DFT results

crystal; symmetry; system; functional; remark; result
ordered Ta0.5Nb0.5C; P-1, #2; neutral C vacancy (site 5 of 5), cell size N_atoms = 32; r2SCAN meta-GGA; -; N(E) within ~0.4 eV of EF 0.340 states/eV per atom
Cu3CaO4; Pm-3n, #223; -; HSE06 hybrid DFT; -; N(E) within ~0.4 eV of EF 0.311 states/eV per atom
RuCoGaSi; F-43m; -; mBEEF; -; N(E) within ~0.4 eV of EF 0.431 states/eV per atom
AuPd2Cr; P4/mmm, #123; -; AM05; -; "N(E) within ~0.4 eV of EF 0.995 states/eV per atom; degree of spin polarisation around EF 70.48 %; largest single-site spin moment (m_max) 3.216 μ_B"
Ti3NbHfC5; I4mm, #107; -; r²SCAN-L; -; N(E) within ~0.4 eV of EF 0.226 states/eV per atom
Pt5S3Se5Te2; P3m1; -; r²SCAN+rVV10; -; N(E) within ~0.4 eV of EF 0.231 states/eV per atom
NiYP; P63/mmc, #194; neutral Ni on the Y site (site 1 of 2), cell size N_atoms = 36; DFT (PBEsol); doubtful: the average over energy may be far from the value at the Fermi level itself, and can even change the other way; N(E) within ~0.4 eV of EF 0.510 states/eV per atom
AgAu3; Pmm2, #25; neutral Ag vacancy, cell size N_atoms = 32; r2SCAN meta-GGA; -; N(E) within ~0.4 eV of EF 0.256 states/eV per atom
PtAuAgZn; P4mm; Ni substituting for Pt, 1 in 8; HSE06 hybrid DFT; -; N(E) within ~0.4 eV of EF 0.244 states/eV per atom
AuPt8; I4/mmm, #139; -; DFT-LDA; -; N(E) within ~0.4 eV of EF 1.501 states/eV per atom
PtRh3Ca2; R-3m, #166; Ag at the Rh position, substituted fraction x = 1/12; OFR2; -; N(E) within ~0.4 eV of EF 0.709 states/eV per atom
Ga5Rh2; P-1, #2; neutral B in an interstitial position, cell size N_atoms = 28; WC; -; N(E) within ~0.4 eV of EF 0.268 states/eV per atom
ordered W0.75Mo0.25; Fm-3m, #225; -; HISS; doubtful; N(E) within ~0.4 eV of EF 0.297 states/eV per atom
La2Pd3AuAs4; P-4m2; -; r2SCAN meta-GGA; -; N(E) within ~0.4 eV of EF 0.354 states/eV per atom
Zr5CSb3; P63/mcm; neutral O interstitial, 36-atom cell; DFT (PBEsol); -; N(E) within ~0.4 eV of EF 0.500 states/eV per atom
Mg14YSn; Amm2; Ag substituting for Mg (site 4 of 7), 1 in 42; DFT-LDA; -; N(E) within ~0.4 eV of EF 0.425 states/eV per atom